Compound	Symmetry	Case	Method	Result
orthorhombic ordered Al0.5Ga0.5P0.5As0.5	Pmc21, orthorhombic	shear strain of +1.2% between the [001] and [010] directions	GFN1-xTB (tight binding)	strain energy 0.271 meV per atom; τ 0.326 GPa
orthorhombic CdCO	I212121, orthorhombic	ε_biax = +1% in the (001) plane	PBE	strain energy 0.280 meV per atom; average in-plane normal stress (+ tensile, − compressive) 0.254 GPa
trigonal ordered Mg0.25Zn0.75O	P3m1, trigonal	+2% biaxial (0001) strain at constant perpendicular cell length	PET-OMAD-S (machine-learned potential)	strain energy 8.987 meV per atom; average in-plane normal stress (+ tensile, − compressive) 5.843 GPa
rhombohedral Pt2LaSi	R-3m, rhombohedral	ε_[11-20] = -1%, uniaxial	PET-MAD-S 1.6 (machine-learned potential)	strain energy 0.978 meV per atom; applied uniaxial stress (σ > 0 for tension) -1.593 GPa
cubic NbBaO3	-	ε_[110] = +1.5%, uniaxial	CHGNet 0.3.0 (machine-learned potential)	strain energy 1.226 meV per atom; applied uniaxial stress (σ > 0 for tension) 1.740 GPa
orthorhombic Pt3Ru7	Amm2, orthorhombic	ε_[001] = +1.2%, uniaxial	PET-MAD-S 1.6 (machine-learned potential)	strain energy 1.995 meV per atom; applied uniaxial stress (σ > 0 for tension) 3.933 GPa
wurtzite InN	-	shear strain of +0.75% between the [11-20] and [0001] directions	PBE+D3(BJ)	strain energy 0.113 meV per atom; τ 0.307 GPa
HfN	P63/mmc	+2.4% uniaxial strain along [0001]	PET-OMAD-S (machine-learned potential)	strain energy 7.511 meV per atom; applied uniaxial stress (σ > 0 for tension) 8.495 GPa
CsTlAs2F12	P-1	-3.6% biaxial strain in the (001) plane	PBEsol	strain energy 3.342 meV per atom; average in-plane normal stress (+ tensile, − compressive) -0.976 GPa
cubic Ir2MgO4	Fd-3m, cubic	ε_biax = +2% in the (001) plane	PBEsol	strain energy 4.588 meV per atom; average in-plane normal stress (+ tensile, − compressive) 3.228 GPa
Hf2ZrTi2N5	Imm2	+1% biaxial strain in the (001) plane	PET-OMAD-S (machine-learned potential)	strain energy 3.088 meV per atom; average in-plane normal stress (+ tensile, − compressive) 4.509 GPa
Sn2Ge3Se5	C2/m	-2% biaxial strain in the (001) plane	PBEsol	strain energy 7.624 meV per atom; average in-plane normal stress (+ tensile, − compressive) -2.480 GPa
beta-cristobalite SiO2	Fd-3m, cubic	+2% biaxial (110) strain at constant perpendicular cell length	BKS (force field)	strain energy 15.95 meV per atom; average in-plane normal stress (+ tensile, − compressive) 7.279 GPa
monoclinic ordered Sn0.25Si0.75O2	P2/m, monoclinic	ε_[001] = -0.75%, uniaxial	PET-OMAD-S (machine-learned potential)	strain energy 0.368 meV per atom; applied uniaxial stress (σ > 0 for tension) -1.833 GPa
orthorhombic ordered Ta0.5Nb0.5As0.5P0.5	Imm2, orthorhombic	ε_biax = -0.5% in the (100) plane	SevenNet-0 (machine-learned potential)	strain energy 0.744 meV per atom; average in-plane normal stress (+ tensile, − compressive) -1.400 GPa
tetragonal ordered Ba0.5Sr0.5HfO3	P4/mmm, tetragonal	ε_biax = +1.6% in the (001) plane	r2SCAN	strain energy 8.192 meV per atom; average in-plane normal stress (+ tensile, − compressive) 5.981 GPa